Cs2ThRu4Si2P2 in I4/mmm by r2SCAN+rVV10 → E_form -0.80 eV per atom